Simulation summary

When Al4AsIn2P5 (P3m1, No. 156) is calculated with PBEsol, the transverse elastic wave velocity in the polycrystal is 3.342 km s⁻¹ and the Debye characteristic temperature from elastic data is 393.3 K. When ordered In0.25Ga0.75Y (P4/mmm, No. 123) is calculated with AM05, the density of states N(E) averaged over approximately EF ± 0.2 eV is 0.469 states/eV per atom.